First-principles data

At the ωB97X-D3(BJ) level, the transition state for the protolysis reaction MoI4 + (CH3)3CNH2 → Mo((CH3)3CNH)I3 + HI in the gas phase (on the triplet surface) shows a r_Mo–I (breaking bond) of 4.08 Å, a Mayer bond order of the scissile molybdenum–iodine bond of 0.10, a r_H–N (breaking bond) of 1.37 Å, a Mayer bond order of the scissile hydrogen–nitrogen bond of 0.28, a bond-forming Mo···N distance of 1.98 Å and a MBO of the forming Mo–N bond of 0.88.
According to ωB97X-D3(BJ), the gas-phase protolysis MoO2(acac)2 + HI → MoO2(acac)I + Hacac (Hacac: acetylacetone (enol), acac: acetylacetonate) has a d(Mo–I) of the new bond in the first product of 2.65 Å, a Mayer's bond order for the new molybdenum-iodine bond in the first-listed product of 1.09, a q_Hirshfeld(Mo) in product 1 of 0.87 e, a d(H–O) of the new bond in the second product of 1.01 Å and a Mayer bond order of the second product's new hydrogen–oxygen bond of 0.86.